Simulation summary

Be2Mg2Se3Te (R3m, No. 160) was studied in DFT-r2SCAN, where its atomic volume equals 23.2 Å³/atom. GaBF4 (I-42m, No. 121) was studied in DFT-PBEsol (remark: without LO-TO splitting), where its highest-frequency Γ mode without LO–TO splitting equals 1007 cm⁻¹. Within DFT-PBEsol, ZrNi2Cu3 (P6/mmm) is found to have a resistivity ρ at 300 K of 14.8 μΩ·cm. RuZn2Ga (P63/mmc, No. 194) was studied in DFT-HSE06, where its density of states within about 0.2 eV of the Fermi energy equals 0.294 states/eV per atom. Within MACE-MPA-0 (machine-learned potential), BiSbS2O2 (Cmcm, No. 63) is found to have a G_VRH of 28.06 GPa, a Young's modulus E in the Hill approximation of 76.42 GPa, a maximum phonon frequency at Γ (simulation cell) of 529.5 cm⁻¹, a ν_H of 0.362, a longitudinal wave velocity of the polycrystalline aggregate of 4.478 km s⁻¹ and an aggregate shear-wave velocity V_S of 2.083 km s⁻¹. CuIn4AlSe8 (P-42m, No. 111) was studied in DFT-r2SCAN, where its CBM effective mass equals 0.14 m₀. ScAu5 (P-62m, No. 189) was studied in DFT-PBEsol, where its single-crystal elastic constant C44 equals 31.01 GPa, its intraband plasma frequency ω_p (isotropic average) equals 5.382 eV, its ab-plane unscreened plasma frequency equals 4.650 eV, its ω_p ∥ c equals 6.607 eV, its direction-averaged resistivity scaling figure of merit (ρ_0λ) equals 12.10 10⁻¹⁶ Ω m² and its basal-plane ρλ equals 14.08 10⁻¹⁶ Ω m². SrCaAuP (F-43m) was studied in DFT-HSE06, where its theoretical energy gap equals 0.80 eV. Within DFT-HSE06, Pd2AuZn3 (P4/mmm, No. 123) (at 5 GPa) (remark: without LO-TO splitting) is found to have a highest-frequency Γ mode without LO–TO splitting of 211 cm⁻¹. Within DFT-PBEsol, CaZnSn (C2/m, No. 12) is found to have a longitudinal wave velocity of the polycrystalline aggregate of 4.045 km s⁻¹, an aggregate shear-wave velocity V_S of 2.264 km s⁻¹ and a Debye temperature from elastic constants of 262.9 K. ZrAuGa (P63mc, No. 186) was studied in DFT-PBEsol, where its resistivity ρ at 300 K equals 42.5 μΩ·cm. Within HISS, Y2Sb (P4/nmm) (remark: without LO-TO splitting) is found to have a highest-frequency Γ mode without LO–TO splitting of 200 cm⁻¹. Within r²SCAN+rVV10, AlS (aluminium monosulfide) (R-3m, No. 166) is found to have a density of 2.247 g/cm3, a mean nearest-neighbour distance of 2.310 Å, a lattice parameter a of 3.569 Å and an average nearest-neighbor distance at the 4-coordinate Al site of 2.378 Å. Within DFT-HSE06, WNi6In (P4/mmm) is found to have a density of states within about 0.2 eV of the Fermi energy of 0.594 states/eV per atom. MgCuZn2 (I-4m2, No. 119) (at the lattice parameters of MgAgZn2) was studied in DFT-PBEsol, where its basal-plane ρλ equals 9.820 10⁻¹⁶ Ω m² and its ρλ product along [001] equals 10.38 10⁻¹⁶ Ω m². Within TASK, Rb2HgSiSe4 (I-42m, No. 121) (at the lattice parameters of K2HgSiSe4) is found to have a theoretical lowest direct band-gap energy E_dir of 2.707 eV.